First-principles data

Calculations on an O atom (in C7H17HfN2O2; bonded to C and Hf; one of 2 alike) of the adsorbed product of the step O-Hf(NEtMe)3* + HCOOH → O-Hf(NEtMe)2(O2CH)* + HNEtMe (earlier: Hf(NEtMe)4 binds at O-H and loses NEtMe as HNEtMe) on α-cristobalite SiO2(101) with 4.9 Q³ silanols/nm² (coverage 0.61 per nm²) with r2SCAN ΔSCF on r2SCAN+rVV10 geometries (remark: not checked against measurements; the product may have lower forms) yield an initial-state part of the O 1s shift (relative to O bonded to C in gaseous HCOOH) of 1.16 eV.

With r2SCAN ΔSCF on r2SCAN+rVV10 geometries, we obtain for an O atom (bonded to C, and to Hf of the surface) of intact adsorbed CF3COOH on pristine (-111) facet of m-HfO2 (coverage 0.76 per nm²) (remark: not checked against measurements; at best metastable, as a reacted form is lower; a bond of the surface opens) a core-level O 1s binding-energy shift (relative to O bonded to C in gaseous CF3COOH) of -2.74 eV, an initial-state part of the O 1s shift (relative to O bonded to C in gaseous CF3COOH) of -0.80 eV and a final-state (screening) part of the O 1s shift (relative to O bonded to C in gaseous CF3COOH) of -1.94 eV.